Simulation summary

O-deficient site (V_O) with added H close to the a-HfO2/a-InGa3Zn2O8 interface, in the amorphous HfO2, 2.0 Å away from interface 1 by HSE06 (remark: one site in one model; includes a wider rearrangement of the stack; a lower structure may be missing; the passivant doesn't stay bonded at the defect; not checked against measurements) → binding energy of H relative to interstitial H at 3.8 Å into the amorphous HfO2, positive for bound, E_F at the a-InGa3Zn2O8 VBM 0.51 eV, binding energy versus interstitial H 3.8 Å into amorphous HfO2, positive if bound, n-type limit with E_F at the a-InGa3Zn2O8 CBM 0.51 eV
O-deficient site (V_O) with added H close to the a-HfO2/a-SiO2 interface, in the amorphous HfO2, 1.2 Å away from interface 1 by HSE06 (remark: one site in one model; includes a wider rearrangement of the stack; its rebonding leaves an atom further out short of a bond; its depth differs with its charge; not checked against measurements) → E_b(H) referenced to H interstitial 3.8 Å inside a-HfO2, bound > 0, E_F = E_C of a-HfO2 0.28 eV